Simulation summary

Q: What does PET-OMAD-S (machine-learned potential) give for InGa3Al2P2As4 (space group P1) (P1 order with 43% unlike pairs)?
A: The total energy minus that of the P1 configuration in which 50% of pairs are unlike is 3.956 meV/atom.